F atom transfer from adsorbed CF2CCHCCF to the Al-terminated θ-CuAl2(001) surface, leaving CCCHCCF2*; rev-vdW-DF2 (remark: the saddle has no imaginary mode on a rigid slab; the saddle is mainly another motion than the bond's breaking); TS F···C distance (bond cleavage): 1.41 angstrom; net Bader charge of the adsorbate at the transition state: -3.45 e; ZPE correction to the forward barrier: -0.02 eV
surface reaction CF2_ads → CF_ads + F_ads on Ru(0001) with 3.9 × 10¹⁴ cm⁻² of preadsorbed C, surface cell area 1.02 nm²; rev-vdW-DF2 (remark: the search may have missed a lower arrangement of the layer); TS F···C distance (bond cleavage): 1.84 angstrom; transition-state imaginary-mode wavenumber with immobile slab atoms, sign dropped: 287 cm⁻¹; net Bader charge of the adsorbate at the transition state: -0.64 e; ZPE correction to the forward barrier: -0.03 eV